{"compound": "NaCu₂", "space_group": "#227", "system": "lithium-for-copper substitution, 1 in 16", "method": "r2SCAN", "substitution energy [eV]": 0.06}
{"compound": "Ti₂MoAl", "space_group": "#225", "method": "PET-OMAD-S (machine-learned potential)", "formation energy [eV per atom]": -0.30}